- the aqueous cleavage of the Si-O bond of Si(C6H5)(OH)2-OSiH3 (a cluster model of a low-k film or a silane's monolayer) by HF with H3O⁺, 3 further explicit waters, etchant at 1 mol/L, its parts already together, an alternative to the lowest path found, associative path: ωB97M-V/C-PCM//B3LYP-D4 (remark: this method missed its lab check) Gibbs free energy barrier at 25 °C (largest rise from the reactants or any preceding minimum) 73.2 kJ mol⁻¹